r²SCAN gives Al8 Ca1 Ni2 (space group Pbam, orthorhombic) a nearest-neighbour Ni–Al distance of 2.33 Å and a nearest-neighbour Ca–Al distance of 3.12 Å.
r²SCAN gives Ac1 Li1 Mg1 Pt2 (space group I-4m2, tetragonal) an average volume per atom of 21.1 Å³ per atom.